Calculated properties

Q: What does DFT (r2SCAN) give for wurtzite SiC (-2% equibiaxial strain in (0001))?
A: The total energy per atom referenced to zero strain is 17.99 meV/atom and the average in-plane stress (σxx + σyy)/2 (tensile > 0) is -13.67 GPa.